Computed values

Formula	Case	Functional	Remark	E_ads for reactive adsorption from the gas phase (negative if exothermic) [eV]
C2H4 on the bare titanium (0001) surface	coverage 0.84 per nm², reacted: split into C2H2 (on Ti) and 2 × H (on Ti), 2 C-H bonds opened	rev-vdW-DF2	the same calculation in r2SCAN+rVV10 missed its lab check; the program warned about an electronic state; other products may be lower	-4.37